With r²SCAN, we obtain for (110)-oriented MoSi<sub>2</sub> contact on (001)-oriented silicon, with selenium substituted for silicon at the interface (2D concentration of 1.12×10¹⁴ atoms per cm²) (remark: an idealized interface; this method failed its lab check) an electron Schottky barrier height shift, doped minus undoped of -0.35 eV.
With r²SCAN, we obtain for the crystalline Mo<sub>3</sub>NbN<sub>4</sub>/HfO<sub>2</sub> interface, with 2 interfacial O atoms per nm² (remark: a learned potential made the glass; this method failed its lab check) a metal gate effective work function of 4.471 eV.